First-principles data

Lu2Cu2O2SeS (P4mm) | r2SCAN | mean Bader charge (Lu): 2.13 e | mean Bader charge (Cu): 0.39 e | mean Bader charge (O): -1.40 e | mean Bader charge (Se): -1.09 e | mean Bader charge (S): -1.15 e
La8SbAs3Te4 (R-3m) | r²SCAN+rVV10 | mean Bader charge (La): 1.58 e | mean Bader charge (Sb): -1.70 e | mean Bader charge (As): -1.82 e | mean Bader charge (Te): -1.37 e
MgNi3As2 (C2/m) | r2SCAN | mean Bader charge (Mg): 1.65 e | mean Bader charge (Ni): -0.12 e | mean Bader charge (As): -0.65 e
CaY2Se4 (Imma) | r²SCAN+rVV10 | mean Bader charge (Ca): 1.50 e | mean Bader charge (Y): 1.96 e | mean Bader charge (Se): -1.36 e
K4Pu3SbTe8 (R-3m) | r²SCAN+rVV10 | mean Bader charge (K): 0.79 e | mean Bader charge (Pu): 1.61 e | mean Bader charge (Sb): 0.76 e | mean Bader charge (Te): -1.09 e
AgNiTc2O8 (C2/m) | r²SCAN+U | mean Bader charge (Ag): 0.85 e | mean Bader charge (Ni): 1.41 e | mean Bader charge (Tc): 2.49 e | mean Bader charge (O): -0.91 e
CdFeNpO6 (P4_2nm) | r²SCAN+U | mean Bader charge (Cd): 1.41 e | mean Bader charge (Fe): 1.97 e | mean Bader charge (Np): 2.96 e | mean Bader charge (O): -1.06 e
Pt2ZnAl (P4/mmm) | r2SCAN | mean Bader charge (Pt): -1.35 e | mean Bader charge (Zn): 0.61 e | mean Bader charge (Al): 2.10 e
BaZn3Ge2 (C2/m) | r2SCAN | mean Bader charge (Ba): 1.23 e | mean Bader charge (Zn): 0.13 e | mean Bader charge (Ge): -0.82 e
Rh2Pt9Ag (P4/mmm) | r2SCAN | mean Bader charge (Rh): 0.31 e | mean Bader charge (Pt): -0.10 e | mean Bader charge (Ag): 0.32 e
Zr6C4Sb (Cmcm) | r2SCAN | mean Bader charge (Zr): 1.68 e | mean Bader charge (C): -2.12 e | mean Bader charge (Sb): -1.59 e
Ti3Mo (Fm-3m) | r2SCAN | mean Bader charge (Ti): 0.75 e | mean Bader charge (Mo): -2.24 e
Ba2ZnSi3 (Fmmm) | r2SCAN | mean Bader charge (Ba): 1.17 e | mean Bader charge (Zn): -0.20 e | mean Bader charge (Si): -0.71 e
Zr4MoIn3 (P4/mmm) | r2SCAN | mean Bader charge (Zr): 1.01 e | mean Bader charge (Mo): -1.24 e | mean Bader charge (In): -0.93 e
Sc2Rh3Ge5 (Cmc21) | r2SCAN | mean Bader charge (Sc): 1.59 e | mean Bader charge (Rh): -0.97 e | mean Bader charge (Ge): -0.06 e
NaTlUCl6 (P-31c) | r²SCAN+U | mean Bader charge (Na): 0.89 e | mean Bader charge (Tl): 0.81 e | mean Bader charge (U): 2.44 e | mean Bader charge (Cl): -0.69 e
Mg3ZnIn2 (Ibam) | r2SCAN | mean Bader charge (Mg): 1.44 e | mean Bader charge (Zn): -0.43 e | mean Bader charge (In): -1.94 e
Ag12Ga6Al (R-3) | r2SCAN | mean Bader charge (Ag): -0.17 e | mean Bader charge (Ga): 0.18 e | mean Bader charge (Al): 0.99 e
Ta6GaSb (Pm-3) | r2SCAN | mean Bader charge (Ta): 0.31 e | mean Bader charge (Ga): -0.73 e | mean Bader charge (Sb): -1.14 e
HfFe3Si2 (C2/m) | r2SCAN | mean Bader charge (Hf): 1.67 e | mean Bader charge (Fe): -0.18 e | mean Bader charge (Si): -0.57 e
Rb3Na2HgF9 (P-3m1) | r2SCAN | mean Bader charge (Rb): 0.91 e | mean Bader charge (Na): 0.90 e | mean Bader charge (Hg): 1.74 e | mean Bader charge (F): -0.69 e
Cs2InAcBr6 (P21/c) | r²SCAN+rVV10 | mean Bader charge (Cs): 0.85 e | mean Bader charge (In): 0.75 e | mean Bader charge (Ac): 2.15 e | mean Bader charge (Br): -0.77 e
Zr8N7 (C2/m) | r2SCAN | mean Bader charge (Zr): 1.74 e | mean Bader charge (N): -1.98 e
In8As7P (F-43m) | r²SCAN+rVV10 | mean Bader charge (In): 0.85 e | mean Bader charge (As): -0.84 e | mean Bader charge (P): -0.95 e